4H-SiC, silicon–titanium defect pair (Si_C–Ti_Si), global-minimum configuration found for each charge state by DD-r²SCAN (remark: not checked against measurements) → lowest principal value of the defect elastic dipole, q = -1, Fermi energy at the valence-band maximum (expansion positive) 21.6 eV, intermediate principal value of the elastic dipole tensor (positive = expansive) for charge state -1, Fermi level at the VBM 32.9 eV, largest eigenvalue of the defect force-dipole tensor at charge -1, with the Fermi level at the valence band edge (positive when the defect expands the lattice) 34.9 eV
adsorbate-free Rh (111) facet, S atom (bonded to H and C, and to 2 Rh of the surface) of intact adsorbed MeSH, adsorption density 1.01 nm⁻² by PBEsol ΔSCF on r²SCAN+rVV10 geometries (remark: its lab check passed, but had no case like this; at best metastable, as a reacted form is lower) → binding energy of the S 2p3/2 photoemission line (zero at the Fermi level, calibrated using one measured line) 164.11 eV
co-substituted layered hexagonal Al0.75Sc0.25N (no buckling allowed) with Hf at a cation fraction of 2.08% and C at an anion fraction of 2.08%, unstressed, disorder represented by a single Al35Sc12HfCN47 quasirandom cell by HSE06 on r²SCAN+rVV10 geometries (remark: this method missed its lab check) → calculated band gap (counting any defect levels) 2.88 eV
adsorbate-free (100) surface of Si0.5Ge0.5 with p(2×2)-ordered tilted dimers, surface Si atom (bonded to Si and Ge, and to O of the adsorbate; 0.7 Å below the adsorbate-free surface's top heavy atom) beside reacted N2O (split into N2 (with no bond to the surface) and O (on Si)), adsorption density 0.82 nm⁻² by r²SCAN ΔSCF on r²SCAN+rVV10 geometries (remark: one random arrangement of the alloy; other products may be lower; less sure, as electrons probably drifted into a level that the hole pulls down) → Si 2p3/2 binding energy (referenced to the vacuum level of the adsorbate-free surface, calibrated to one measured line) 105.32 eV, Si 2p3/2 binding energy shift relative to the substrate peak 1.11 eV, Si 2p3/2 final-state shift vs. the substrate line 0.13 eV
gas-phase dissociative ionization e⁻ + Se(NHMe)(NEtMe) → Se(NEtMe)⁺ + NHMe + 2 e⁻ by r²SCAN-D4//ωB97X-D3(BJ) (remark: not checked against measurements) → minimum energy thermochemically required for the reaction at 0 K 9.37 eV
adsorbate-free W (110) facet, C atom (bonded to H and 2 C, and to W of the surface; one of 2 alike) of intact adsorbed Pt(MeCp)Me3, adsorption density 0.88 nm⁻² by r²SCAN ΔSCF on r²SCAN+rVV10 geometries (remark: not checked against measurements; partly dissociated, with a bond stretched by over 18%; at best metastable, as a reacted form is lower) → core-level C 1s binding-energy shift (relative to C bonded to H, 2 C and Pt in gaseous Pt(MeCp)Me3, C-C 1.43 Å, C-Pt 2.33 Å, after adding the adsorbate-free surface's work function) -1.44 eV, initial-state part of the C 1s shift (relative to C bonded to H, 2 C and Pt in gaseous Pt(MeCp)Me3, C-C 1.43 Å, C-Pt 2.33 Å, after adding the adsorbate-free surface's work function) 0.98 eV, final-state (screening) part of the C 1s shift (relative to C bonded to H, 2 C and Pt in gaseous Pt(MeCp)Me3, C-C 1.43 Å, C-Pt 2.33 Å, after adding the adsorbate-free surface's work function) -2.42 eV
AlN (space group F-43m), N-site O at the (111) ISF, net charge +1, measured from its energy in the bulk on whichever side of the polar fault is lower in energy by r²SCAN (VASP) (remark: not checked against measurements; uncertain by about 0.02 eV from the potential step across the fault) → site energy E_site in hexagonal (ABA) stacking at a distance of 0.3 Å from the central plane of the fault in the anion-face direction 0.318 eV, E_site at d = 2.2 Å from the fault center (cation-face side, hexagonal layer) 0.069 eV, segregation energy E_seg (negative if favorable) in locally cubic stacking, 2.8 Å from the fault center on the anion-face side 0.499 eV, relative energy of the site with local cubic stacking 4.7 Å from the fault midplane on the cation-face side -0.003 eV, relative energy of the site with local cubic stacking 12.3 Å from the fault midplane on the cation-face side 0.002 eV
a-In-Zn-O (cation ratio In:Zn = 1:2), O atom (bonded to 4 Zn at 1.88 to 2.12 Å), no defects, quench #3 by r²SCAN with semicore states (remark: such values missed their lab check; a learned potential made the glass) → ¹⁷O C_Q 2.19 MHz
Pt_2 supported on Si(100)(2×1)-H, two H per dimer (one on each dimer atom), energetically lowest form found, including reactive binding to the surface by rev-vdW-DF2 (remark: the same calculation in r2SCAN+rVV10 missed its lab check; an atom lies within the surface; the lowest form lies wholly beneath the top layer; another search's cluster is lower in this method; it reacts with the surface, and a lower structure may well be missing) → cluster binding energy per atom vs. separated adatoms on the surface (positive = bound) 0.12 eV
Al(C2H5)3 adsorbed on Al-terminated Al3Ti(110) with 17.1 × 10¹⁴ atoms/cm² of predeposited Al, A = 1.4 nm² by rev-vdW-DF2 (remark: this method missed its lab check on clean surfaces) → adsorption energy ΔE_ads (exothermic negative) -0.95 eV
cleavage of the In–As bond by HF in water for the In(OH)2(H2O)-AsH2 cluster model of InAs, 2 additional explicit water molecules, 1 M etchant, alternative to the lowest pathway found, incoming group binds to the metal first by r²SCAN-D4/SMD//B3LYP-D4 (remark: this method missed its lab check; rough, as a constrained structure stands in for a saddle; the metal has fewer neighbors than in many solids, so may react far more easily than its film; the metal may hold too few waters; ωB97M-V's barriers on metals are below measured ones) → Gibbs free energy barrier at 25 °C (largest rise from the reactants or any preceding minimum) 94.3 kJ mol⁻¹
a single Pt adatom at a B step (with a triangular microfacet) of Hf(0001) by RPBE (remark: the program warned about an electronic state) → step attachment energy at the ascending step edge, relative to the terrace (negative if bound to the step) -0.221 eV
gas-phase ligand exchange Co(Me-amd)2 + AlH3 → CoH(Me-amd) + AlH2(Me-amd), Me-amd: N,N'-dimethylacetamidinate by ωB97M-V//ωB97X-D3(BJ) (remark: not checked against measurements) → enthalpy of reaction at 298 K -56.6 kJ mol⁻¹, Gibbs free energy of reaction at 100 °C and 1 bar -73.7 kJ mol⁻¹, Gibbs free energy of reaction at 200 °C and 1 bar -79.0 kJ mol⁻¹, Gibbs free energy of reaction at 300 °C and 1 bar -84.3 kJ mol⁻¹, Gibbs free energy of reaction at 400 °C and 1 bar -89.8 kJ mol⁻¹
a 4-atom Ag cluster on bare RuAl(110), lowest form found, unreacted with the surface by r²SCAN+rVV10 (remark: this method missed its lab check; the program warned about an electronic state; the slab's magnetism may be an artefact) → cluster binding energy per atom vs. separated adatoms on the surface (positive = bound) 0.26 eV, E_(N−1) + E1 − EN (adsorbed clusters and isolated adatom) 0.45 eV, E_f/atom, referenced to the bulk metal 0.13 eV, per-atom atomisation energy of the adsorbed cluster into gas-phase atoms, leaving the clean slab 3.04 eV, energy to split into supported clusters of 2 and 2 atoms 0.48 eV
amorphous Al2O3 with 7.2 OH groups/nm², surface Al atom (bonded to 4 O, and to O of the adsorbate; 1.1 Å below the adsorbate-free surface's top heavy atom) beside intact adsorbed Hf(MeCp)2Me(OMe), adsorption density 0.45 nm⁻² by HSE06 ΔSCF on r²SCAN+rVV10 geometries (remark: its lab check passed, but had no case like this; one small patch, and a learned potential made the glass; the surface is metastable, as it has a lower form; a bond of the surface opens) → Al 2p3/2 binding energy shift relative to the substrate peak 0.29 eV
BN (space group F-43m), boron on the nitrogen site (B_N), charge +3, spin 1/2, about C1 symmetry, nucleus: B with 3 N at 1.52 to 1.57 Å and 1 B at 1.74 Å, 1.74 Å from the atom with the most spin by DD-PBE0 on HSE06 geometries (remark: this charge is never the stable one) → isotropic ¹¹B hyperfine coupling constant 44.4 MHz, ¹¹B anisotropic hyperfine constant b (A∥ = a + 2b) 17.9 MHz, CQ(¹¹B) 0.93 MHz, Voronoi spin population of the atom 0.183 electrons
reaction Ni(CH2CHCH2)2* + H* → Ni(CH2CHCH2)* + CH3CHCH2* on Al/Ni-terminated NiAl(110) precovered with 10.7 H per nm², A = 0.94 nm² by harmonic transition-state theory on RPBE//rev-vdW-DF2 (remark: the layer rearranges into a higher form than its reference, and a lower one may exist; may be too fast, as any rise to the separated fragments isn't counted) → 200 °C forward rate constant per site at unit coverages, log10(k/s⁻¹) 4.9, 300 °C forward rate constant per site at unit coverages, log10(k/s⁻¹) 6.5, 400 °C forward rate constant per site at unit coverages, log10(k/s⁻¹) 7.6
Si2Cl6 on the aminated (001) surface of monoclinic HfO2, carrying 3.8 bridging NH2 and 3.8 bridging OH groups per nm², not dissociated, surface concentration 0.95E14 cm-2 by r²SCAN+rVV10 (remark: not checked against measurements; the surface is metastable, as it has a lower form) → adsorbate binding energy Eb (more negative = stronger binding) -1.67 eV
gaseous WClBr2, name: dibromochlorotungsten by binary-encounter-Bethe (BEB) theory on G0W0 levels//ωB97X-D3(BJ) (remark: not checked against measurements) → total EI cross section (70 eV) 17.3 Å², total EI cross section (100 eV) 16.3 Å², total EI cross section (200 eV) 12.4 Å², total EI cross section (500 eV) 7.02 Å², total EI cross section (1000 eV) 4.19 Å²
V_N+Cl near the SiO2-on-Si3N4 interface, 1.1 Å deep in a-SiO2, measured from interface 1 by r2SCAN meta-GGA (remark: one site in one model; the defect moves or rebonds away from this site; its rebonding leaves an atom further out short of a bond; not checked against measurements) → Cl binding energy at fixed charge state q = 0 (free-atom reference, positive = bound) 1.04 eV, energy released on binding a free Cl atom, with the Fermi level at the valence-band maximum of amorphous Si3N4 2.60 eV, detachment energy of chlorine as a free atom when the Fermi level lies at midgap of amorphous Si3N4 1.04 eV, binding energy Eb referenced to an isolated Cl atom, positive for a bound state, for the Fermi level at the conduction band minimum of amorphous Si3N4 -0.12 eV
HfH(NH)F adsorbed on Hf/N-terminated HfN(100) by r²SCAN+rVV10//rev-vdW-DF2 (remark: the same calculation in rev-vdW-DF2 missed its lab check) → formation energy referenced to solid Hf and gas-phase HF, NH3 and H2 -4.47 eV
fivefold site of FeF3(01-12), reaction Fe* + F* + Al(CH3)3(g) → Fe(CH3)* + AlF(CH3)2(g) at a top Fe atom (originally bonded to 5 F), cell area 1.33 nm² by r²SCAN+rVV10 (remark: not checked against measurements; its electronic state is in doubt) → reaction energy of ligand uptake -0.69 eV
amorphous SiO2 surface with F at an areal density of 4.1 atoms/nm², C atom (bonded to 3 H and N; one of 6 alike) of intact adsorbed HfCp(NMe2)3, adsorption density 0.69 nm⁻² by HSE06 ΔSCF on r²SCAN+rVV10 geometries (remark: its lab check passed, but had no case like this; one small patch, and a learned potential made the glass; the surface is metastable, as it has a lower form) → C 1s binding energy (referenced to the vacuum level of the adsorbate-free surface, calibrated to one measured line) 291.34 eV
the reaction MoOF4* → MoOF3* + F* on Mo(321) by r²SCAN+rVV10//rev-vdW-DF2 (remark: the same calculation in rev-vdW-DF2 missed its lab check; it probably has a faster way to split; no saddle, as the path falls straight to the products; further bonds break past the saddle; the top lies below the separated reactants or products) → top of the proposed energy profile, referenced to the adsorbed reactant -0.07 eV, E_max(proposed path) − E(gas-phase reactant) -5.16 eV